Computed values

Task: estimate the r2SCAN+rVV10 result for Cd2 S1 Te1 [I-42d].
Answer: effective mass of conduction electrons within the a–b plane 0.13 m_0 and electron effective mass along [001] 0.12 m_0

Q: What does r2SCAN meta-GGA give for Na2 O8 P1 W1 Y1 [Ibca]?
A: The conduction-band effective mass along a is 1.9 m_0, the me*[010] is 5.1 m_0 and the electron effective mass along [001] is 13 m_0.

Task: estimate the r2SCAN meta-GGA result for Ca4 H5 N1 [Immm].
Answer: me*[010] 0.57 m_0, electron effective mass along [001] 1.1 m_0 and conduction-band effective mass along a 2.0 m_0

Task: estimate the r2SCAN+rVV10 result for C15H12N6O3Zn [P-1].
Answer: electron effective mass me* at 3° from c 4.7 m_0 and effective mass of electrons at an angle of 24° to the crystallographic a axis 27 m_0

Task: estimate the r2SCAN meta-GGA result for Cu3 Ga2 O18 Se6 [P21/c].
Answer: electron effective mass along [001] 39 m_0

Q: What does r2SCAN meta-GGA give for orthorhombic BaSi2?
A: The electron effective mass along [001] is 0.48 m_0, the me*[010] is 0.54 m_0 and the conduction-band effective mass along a is 1.1 m_0.

Q: What does r2SCAN meta-GGA give for Na2(BrO3)(ClO3) [P21]?
A: The me*[010] is 5.3 m_0, the conduction-band effective mass at 16° from [10−1] is 6.1 m_0 and the conduction-band effective mass at 16° from [101] is 40 m_0.

Q: What does r2SCAN meta-GGA give for Ca7 N9 V3 [P21/m]?
A: The me*[010] is 0.71 m_0, the conduction-band effective mass at 7° from [10−1] is 1.1 m_0 and the effective mass of conduction electrons along a direction inclined 27° to the reciprocal lattice vector a* is 1.4 m_0.